Q: What does LDA give for the (001) face of monoclinic LaAs2 (lanthanum diarsenide) in P2_1/c (15.2 Å slab)?
A: The ionization potential (IP) is 3.6 eV.

Task: estimate the MACE-MPA-0 (machine-learned potential) result for a rhenium substitutional on gallium in GaN (gallium nitride) (substitution level 1/18).
Answer: substitution energy E_sub 5.2 eV

Task: estimate the WC result for tetragonal ordered Hg0.5Zn0.5SnSb2 in I-4.
Answer: formation enthalpy 0.0 eV/atom

Task: estimate the PBEsol result for orthorhombic TaNb2WS8 in Pmm2.
Answer: DOS near EF (about ±0.4 eV) 0.543 states/eV per atom

Task: estimate the HISS result for orthorhombic Sr2Cu3O5 in Cmmm.
Answer: DOS near EF (about ±0.4 eV) 0.205 states/eV per atom

Q: What does rVV10 give for a nanosheet of monoclinic ordered InSe0.75S0.25 in Pm (1 layer thick)?
A: The CBM effective mass is 0.19 m₀.

Task: estimate the PBEsol result for Cl substituting for O (6-fold site) in La2CuO4 in Cmce (1 in 16).
Answer: substitution energy E_sub 2.7 eV

Q: What does r²SCAN give for orthorhombic NbW4Mo2 in Fmm2?
A: The cell parameter a is 3.176 angstrom, the lattice parameter b is 4.497 angstrom, the lattice parameter c is 31.52 angstrom, the density is 15.05 g cm⁻³, the ⟨dNN⟩ is 2.732 angstrom and the smallest interatomic separation is 2.721 angstrom.